Relaxed structures from a DFT study of an O vacancy near the interface of SiO2 on the polar faces of 4H-SiC (model 3)

They can include metastable forms and reference structures, such as a clean host or a free molecule. Learned potentials proposed many of the starting structures, and made any amorphous part.

A periodic cell (C182H16O123Si238), relaxed in HSE06:
559
Lattice="10.6704 11.089 0 -11.524 11.089 0 -0.2774 0.1456 26.3739" pbc="T T T"
C 4.098 4.49 0.626
C 3.271 7.474 0.584
C 3.687 15.59 0.596
C 2.841 18.585 0.589
C -0.975 3.012 0.741
C 5.501 9.639 0.68
C -5.596 9.662 0.682
C -3.494 11.891 0.665
C 7.598 11.874 0.679
C -6.506 12.619 0.719
C 4.596 12.615 0.703
C -1.4 14.107 0.735
C -4.409 14.859 0.68
C 6.704 14.856 0.672
C 0.722 16.313 0.749
C 0.031 0.056 0.76
C 1.948 2.184 0.767
C 1.143 5.221 0.759
C -1.808 5.969 0.803
C -4.789 6.718 0.762
C 6.301 6.708 0.775
C 0.328 8.172 0.799
C -2.589 8.98 0.824
C 8.51 8.977 0.814
C -8.694 10.416 0.844
C 2.406 10.411 0.832
C -0.394 11.145 0.75
C 1.524 13.274 0.751
C -2.236 17.059 0.783
C -0.098 19.264 0.8
Si 3.281 13.844 1.236
Si -2.256 4.244 1.328
Si 2.853 5.739 1.279
Si 5.003 7.937 1.308
Si -6.09 7.952 1.299
Si -6.919 10.891 1.297
Si 4.182 10.884 1.282
Si -1.756 12.359 1.279
Si 9.337 12.353 1.284
Si -4.796 13.121 1.316
Si 6.304 13.118 1.31
Si -7.821 13.839 1.261
Si 0.295 14.59 1.344
Si -2.688 15.335 1.318
Si -5.693 16.072 1.315
Si 5.416 16.075 1.298
Si 2.434 16.836 1.264
Si 0.718 3.498 1.352
Si -0.113 6.457 1.379
Si -3.074 7.207 1.359
Si 2.026 8.656 1.369
Si -0.872 9.448 1.414
Si -3.924 10.192 1.363
Si 7.17 10.178 1.367
Si -0.539 17.546 1.369
Si -3.504 18.292 1.351
Si 1.597 19.752 1.382
Si -1.3 20.535 1.415
Si -9.907 11.635 1.635
Si 1.194 11.634 1.624
C 0.741 3.499 3.241
C -2.249 4.237 3.221
C 2.877 5.731 3.187
C -3.086 7.217 3.239
C -6.092 7.946 3.197
C 5.003 7.94 3.203
C -3.933 10.166 3.238
C 7.162 10.16 3.24
C -6.934 10.889 3.208
C 4.165 10.887 3.197
C -1.797 12.366 3.202
C 9.297 12.364 3.206
C -4.8 13.112 3.204
C 6.296 13.112 3.199
C -7.808 13.849 3.181
C 3.292 13.852 3.164
C 0.317 14.589 3.234
C -2.676 15.327 3.214
C -5.674 16.068 3.202
C 5.427 16.071 3.19
C 2.455 16.822 3.176
C -3.512 18.304 3.234
C -0.103 6.461 3.26
C 2.037 8.666 3.259
C -0.923 9.428 3.289
C -0.53 17.548 3.253
C 1.609 19.756 3.266
C -1.351 20.514 3.29
C -9.915 11.632 3.423
C 1.185 11.633 3.414
Si 2.452 4.002 3.837
Si -3.527 5.476 3.839
Si 4.577 6.216 3.837
Si -4.378 8.436 3.848
Si 6.718 8.431 3.849
Si -5.226 11.388 3.849
Si 5.87 11.386 3.845
Si -3.088 13.599 3.837
Si 8.007 13.598 3.839
Si -6.093 14.344 3.826
Si 5.005 14.346 3.817
Si 2.029 15.093 3.827
Si -3.954 16.563 3.838
Si 4.154 17.307 3.828
Si 0.305 1.793 3.913
Si -0.538 4.737 3.866
Si 1.605 6.946 3.875
Si -1.376 7.699 3.884
Si -7.358 9.169 3.865
Si 3.738 9.169 3.862
Si 0.766 9.886 3.946
Si -2.221 10.654 3.874
Si 8.874 10.651 3.875
Si -8.185 12.137 3.895
Si 2.915 12.139 3.885
Si -0.118 12.883 3.908
Si -0.964 15.825 3.86
Si 1.18 18.033 3.871
Si -1.803 18.784 3.881
Si 0.336 20.974 3.951
C 2.46 4.001 5.737
C -3.523 5.476 5.734
C 4.584 6.216 5.732
C -4.378 8.43 5.742
C 6.719 8.426 5.742
C -5.224 11.383 5.742
C 5.872 11.382 5.739
C -3.087 13.601 5.735
C 8.008 13.601 5.736
C -6.083 14.344 5.723
C 5.013 14.345 5.717
C 2.035 15.09 5.731
C -3.948 16.563 5.734
C 4.158 17.306 5.726
C 0.318 1.788 5.79
C -0.528 4.741 5.758
C 1.609 6.952 5.766
C -1.379 7.697 5.773
C -7.359 9.172 5.758
C 3.737 9.174 5.757
C 0.761 9.901 5.82
C -2.229 10.648 5.766
C 8.867 10.646 5.765
C -8.197 12.133 5.777
C 2.902 12.135 5.771
C -0.107 12.877 5.787
C -0.953 15.828 5.754
C 1.183 18.039 5.763
C -1.806 18.783 5.77
C 0.332 20.988 5.822
Si -4.8 13.11 6.35
Si 6.295 13.11 6.347
Si -5.659 16.072 6.349
Si 5.437 16.073 6.347
Si 0.756 3.514 6.387
Si -2.236 4.243 6.357
Si 2.886 5.721 6.377
Si -0.097 6.466 6.391
Si -3.091 7.201 6.367
Si -6.084 7.936 6.37
Si 5.012 7.936 6.371
Si 2.04 8.67 6.413
Si -0.954 9.416 6.415
Si -3.941 10.148 6.371
Si 7.155 10.147 6.369
Si -6.926 10.892 6.384
Si 4.171 10.893 6.382
Si -9.915 11.641 6.406
Si 1.185 11.642 6.406
Si -1.81 12.373 6.385
Si 9.284 12.372 6.383
Si -7.784 13.862 6.371
Si 3.314 13.863 6.368
Si 0.331 14.603 6.385
Si -2.66 15.331 6.356
Si 2.46 16.809 6.374
Si -0.523 17.552 6.388
Si -3.517 18.288 6.366
Si 1.613 19.756 6.41
Si -1.382 20.502 6.413
C -2.225 4.247 8.237
C -4.8 13.105 8.231
C 6.294 13.106 8.229
C -7.789 13.86 8.25
C -2.649 15.335 8.236
C -5.66 16.072 8.234
C 5.436 16.073 8.234
C -3.508 18.29 8.248
C 0.763 3.513 8.274
C 2.884 5.724 8.266
C -0.088 6.476 8.28
C -3.082 7.203 8.25
C -6.086 7.931 8.258
C 5.01 7.932 8.258
C 2.037 8.674 8.301
C -0.949 9.42 8.305
C -3.937 10.139 8.258
C 7.157 10.138 8.255
C -6.933 10.889 8.264
C 4.163 10.89 8.264
C -9.918 11.641 8.298
C 1.181 11.642 8.301
C -1.804 12.367 8.26
C 9.29 12.367 8.257
C 3.307 13.86 8.25
C 0.338 14.6 8.275
C 2.458 16.811 8.265
C -0.514 17.562 8.278
C 1.61 19.761 8.298
C -1.378 20.506 8.302
Si -3.94 3.751 8.831
Si -4.364 14.84 8.831
Si 2.042 2.281 8.917
Si -0.95 3.001 8.871
Si 4.154 4.487 8.885
Si 1.182 5.239 8.912
Si -1.796 5.979 8.879
Si -4.787 6.711 8.865
Si 6.31 6.71 8.863
Si 3.308 7.437 8.923
Si 0.332 8.196 8.949
Si -2.65 8.914 8.922
Si -5.649 9.655 8.882
Si 5.446 9.656 8.882
Si -8.638 10.399 8.914
Si 2.46 10.401 8.92
Si -0.531 11.146 8.936
Si 10.563 11.144 8.928
Si -3.511 11.869 8.861
Si 7.582 11.869 8.858
Si -6.518 12.624 8.868
Si 4.578 12.624 8.87
Si 1.617 13.369 8.924
Si -1.373 14.09 8.876
Si 3.727 15.575 8.888
Si 0.756 16.325 8.914
Si -2.222 17.066 8.878
Si 2.882 18.525 8.922
Si -0.095 19.282 8.945
Si -3.079 20.002 8.917
C -0.947 2.99 10.748
C -3.934 3.753 10.692
C -4.776 6.714 10.741
C -3.514 11.857 10.732
C 7.578 11.856 10.727
C -6.527 12.623 10.749
C -4.356 14.842 10.692
C -5.203 17.802 10.738
C -0.113 0.063 10.837
C 4.147 4.488 10.775
C 1.178 5.242 10.809
C -1.775 5.983 10.762
C 3.301 7.431 10.831
C -2.635 8.904 10.836
C -5.65 9.649 10.765
C 5.445 9.648 10.766
C -8.641 10.404 10.806
C 2.458 10.404 10.815
C -0.534 11.154 10.85
C 4.569 12.621 10.753
C -9.476 13.377 10.822
C 1.622 13.374 10.834
C -1.37 14.08 10.754
C 3.719 15.575 10.781
C 0.752 16.327 10.814
C -2.202 17.07 10.761
C 2.874 18.519 10.831
C -3.066 19.991 10.829
C 0.34 8.211 10.869
C -0.088 19.296 10.864
Si -2.214 4.246 11.3
Si -5.221 4.984 11.298
Si -4.798 13.109 11.272
Si 6.297 13.108 11.274
Si -2.638 15.335 11.306
Si -5.646 16.072 11.293
Si 0.741 3.515 11.403
Si -3.071 7.158 11.433
Si -6.07 7.918 11.383
Si 5.027 7.917 11.382
Si -3.937 10.138 11.382
Si 7.157 10.136 11.379
Si -6.924 10.89 11.382
Si 4.175 10.89 11.39
Si -9.916 11.647 11.431
Si -1.852 12.383 11.431
Si 9.241 12.38 11.42
Si 0.316 14.602 11.418
Si -3.498 18.245 11.428
Si 2.874 5.701 11.471
Si -0.083 6.479 11.461
Si -9.045 8.695 11.49
Si 2.053 8.696 11.496
Si -0.942 9.44 11.526
Si 1.187 11.646 11.452
Si -7.761 13.868 11.463
Si 3.338 13.864 11.473
Si 2.447 16.789 11.476
Si -0.511 17.565 11.462
Si -1.373 20.525 11.51
C -2.186 4.258 13.12
C -5.238 4.991 13.111
C -4.803 13.088 13.078
C 6.293 13.087 13.082
C -2.607 15.347 13.128
C -5.663 16.077 13.105
C 0.711 3.523 13.281
C -6.064 7.886 13.254
C 5.035 7.88 13.254
C -3.95 10.114 13.255
C 7.146 10.11 13.252
C -6.906 10.886 13.262
C 4.198 10.883 13.273
C -9.916 11.682 13.312
C 1.193 11.678 13.341
C 9.185 12.393 13.343
C 0.289 14.607 13.301
C 2.869 5.678 13.43
C -0.056 6.494 13.379
C -3.065 7.109 13.358
C -9.012 8.725 13.425
C 2.09 8.722 13.434
C -1.905 12.398 13.358
C -7.725 13.875 13.441
C 2.44 16.766 13.437
C -0.486 17.578 13.381
C -3.492 18.195 13.351
C -0.932 9.469 13.497
C 3.378 13.869 13.456
C -1.365 20.552 13.47
Si 0.24 1.8 13.828
Si -2.811 2.659 13.844
Si 4.639 6.138 13.847
Si -4.351 8.357 13.833
Si 6.748 8.351 13.827
Si -5.2 11.425 13.753
Si 5.906 11.423 13.763
Si -3.239 13.749 13.847
Si -0.58 4.766 13.875
Si -3.557 5.268 13.866
Si -8.162 12.117 13.907
Si 2.949 12.11 13.94
Si -0.177 12.884 13.855
Si -5.871 14.393 13.871
Si 5.229 14.394 13.877
Si -1.004 15.851 13.896
Si -3.984 16.355 13.863
Si 4.21 17.235 13.85
Si 2.39 3.916 14.031
Si 1.657 6.997 14.037
Si -1.379 7.686 14.014
Si -7.236 9.165 13.953
Si 3.866 9.16 13.954
Si -2.318 10.672 14.002
Si 8.782 10.664 13.988
Si 1.971 14.999 14.047
Si 1.224 18.089 14.033
Si -1.807 18.775 14.005
Si -10.287 9.999 14.06
Si 0.829 9.996 14.099
C -3.928 3.734 15.087
C -4.36 14.823 15.085
O 0.086 1.872 15.438
O -5.097 11.648 15.366
O 6.034 11.645 15.378
O -0.884 4.843 15.504
O 4.87 5.932 15.455
O -6.237 5.96 15.46
H -1.4 7.645 15.495
O 6.722 8.248 15.452
O -4.379 8.27 15.457
O -8.107 11.942 15.529
O -0.309 12.934 15.469
O -1.296 15.918 15.53
H -1.831 18.745 15.486
O -6.86 9.147 15.582
O 4.244 9.136 15.584
O -2.652 10.714 15.633
O 8.463 10.677 15.623
O 3.039 11.914 15.563
O 2.04 3.641 15.661
O 1.777 7.188 15.678
O 1.085 10.227 15.748
O -10.084 10.256 15.703
O 1.644 14.701 15.678
O 1.322 18.292 15.671
H -3.925 3.731 16.171
H -4.358 14.817 16.169
Si -4.009 11.131 16.437
Si 7.117 11.098 16.442
Si 1 2.657 16.504
Si 5.567 8.733 16.471
Si -5.535 8.759 16.477
Si 0.619 13.708 16.534
Si 2.05 11.226 16.648
Si -9.131 11.272 16.583
Si 4.728 6.029 17.049
Si -0.588 4.894 17.089
Si -6.381 6.07 17.052
Si -0.988 15.964 17.118
Si 1.88 6.733 17.228
Si 1.432 17.864 17.227
O 6.307 9.941 17.263
O -4.797 9.968 17.265
O -9.83 12.55 17.321
O -3.686 12.347 17.431
O 1.325 12.512 17.354
O -0.018 3.433 17.492
O 0.602 5.857 17.503
O 3.197 5.852 17.468
O -5.864 7.546 17.492
O 5.221 7.52 17.481
O 7.487 12.282 17.457
O -0.393 14.507 17.516
O 0.186 16.949 17.521
O 2.759 17.003 17.479
O -8.38 10.557 17.805
O -5.992 15.93 17.768
O 5.078 15.959 17.762
O 2.83 10.506 17.879
O -1.778 5.529 17.992
O -2.178 16.586 18.035
O 1.865 7.803 18.446
O 1.386 18.966 18.408
Si -3.943 12.77 18.946
Si 7.174 12.783 18.936
O 6.611 14.294 18.964
O -4.458 14.3 19.07
Si -5.778 15.23 19.209
Si 5.291 15.205 19.169
Si -1.485 6.309 19.411
O -0.588 7.681 19.373
Si -8.506 10.559 19.418
Si -1.956 17.435 19.431
O -1.023 18.781 19.413
Si 2.788 10.421 19.518
O 4.024 14.287 19.589
Si 0.925 8.179 19.731
O -5.032 11.801 19.665
O 6.072 11.837 19.665
O -2.531 12.599 19.72
O -7.03 14.304 19.652
Si 0.48 19.337 19.711
O -9.927 9.856 19.834
O 8.558 12.71 19.772
O -7.255 9.64 19.904
O 1.325 9.753 19.913
O -3.429 17.928 19.872
O -2.932 6.723 19.979
O 2.802 11.95 20.131
O -8.434 12.056 20.052
O -5.115 5.234 20.299
O -0.717 5.204 20.326
O -5.556 16.414 20.283
O 5.736 7.992 20.399
O -1.241 16.379 20.439
O -5.226 7.879 20.522
Si -4.824 17.803 20.684
Si -4.328 6.562 20.767
Si 4.567 9.086 20.814
Si -7.661 13.296 20.763
Si 3.442 13.311 20.759
Si -6.318 8.96 21.031
O 1.237 7.508 21.185
O 0.931 18.736 21.16
Si -5.243 11.714 21.28
Si 5.822 11.775 21.278
Si -2.431 12.69 21.323
Si 8.627 12.794 21.378
O 5.375 10.265 21.623
O -5.505 10.184 21.731
O -6.487 12.656 21.68
O 4.674 12.828 21.695
O -1.949 14.154 21.709
O 2.44 14.169 21.694
O -1.687 3.21 21.803
Si -0.751 4.524 21.788
O -8.595 14.155 21.755
Si -1.215 15.568 21.83
O 3.641 8.253 21.856
O -3.901 12.337 21.936
O -7.293 8.179 22.043
O -1.417 11.616 21.961
O 9.707 11.787 22.018
O 7.191 12.293 21.966
O 2.839 5.715 22.089
O 2.393 16.827 22.077
O -3.989 6.348 22.339
Si 2.428 7.277 22.262
O -4.423 17.647 22.254
Si 2.044 18.398 22.288
O 0.699 4.183 22.376
O 0.257 15.359 22.439
Si 2.294 4.278 22.605
Si 1.864 15.387 22.593
O -1.448 5.588 22.765
O -2.086 16.404 22.875
O -2.276 9.54 23.281
O 8.742 9.684 23.275
Si -2.858 5.956 23.414
Si -1.589 10.997 23.434
Si -3.401 17.131 23.389
Si 9.498 11.103 23.46
O 2.055 7.574 23.846
O 1.596 18.713 23.852
O -11.23 11.062 24.131
O -0.126 11.056 24.115
O 2.641 4.206 24.202
O 2.296 15.294 24.169
O -2.804 18.385 24.203
O -3.293 4.811 24.439
O -2.539 7.215 24.352
Si -3.037 8.717 24.445
O -2.536 11.833 24.427
Si -3.427 19.831 24.42
O -4.645 8.722 24.513
O 8.594 11.962 24.48
O -4.11 16.22 24.493
O 6.497 8.585 24.562
O 4.861 15.272 24.605
O 4.006 9.045 24.671
O -7.14 9.14 24.698
O 5.987 11.052 24.666
O -5.203 11.204 24.699
O 6.613 13.474 24.684
O -4.216 13.615 24.661
O -6.362 15.007 24.673
O 4.098 6.34 24.77
O 3.64 17.517 24.764
Si 3.199 7.681 25.043
Si 3.87 4.763 25.126
Si -7.931 7.757 25.05
Si 3.484 15.932 25.097
Si 5.41 9.633 25.203
Si -5.729 9.741 25.199
Si -3.931 12.123 25.181
Si 7.15 12.068 25.202
Si -4.835 14.981 25.203
Si 6.323 14.951 25.19
Si -10.706 11.494 25.584
Si 0.393 11.491 25.57
O 1.364 1.972 25.74
O 0.933 13.061 25.725
O -2.525 9.38 25.815
O 8.581 9.397 25.807
O -9.361 10.559 25.81
O 1.742 10.56 25.798
H -1.214 3.182 26.018
H 0.813 5.358 26.035
H -5.045 6.87 26.041
H 4.329 12.743 25.979
H -6.786 12.75 25.996
H -1.64 14.273 26.011
H 0.389 16.448 26.026
H -2.056 6.134 26.088
H 6.047 6.845 26.055
H 0.045 8.328 26.077
H -2.483 17.229 26.066
H -0.375 19.424 26.078
